{"formula": "alpha-cadmium diphosphide", "xc": "r2SCAN", "electron effective mass [m_e]": 0.51}
{"formula": "C12H4P2Se2", "sg": "P-1, No. 2", "xc": "r²SCAN+rVV10", "remark": "doubtful", "electron effective mass [m_e]": 1.58}
{"formula": "Ca3Ga3Si2SbO14", "sg": "P321, No. 150", "xc": "revTPSS", "electron effective mass [m_e]": 0.42}
{"formula": "C10H8Cl2F2N2Pt", "sg": "P-1, No. 2", "case": "at 1.5 GPa", "xc": "r²SCAN+D3(BJ)", "electron effective mass [m_e]": 1.94}